Calculations on Cu2Pt (space group P-3m1) with DFT (LDA) yield an elastic Debye temperature θD of 353.6 K. With DFT-PBEsol, we obtain for BeMg2SSe2 (space group No. 44) an elastic Debye temperature θD of 309.1 K.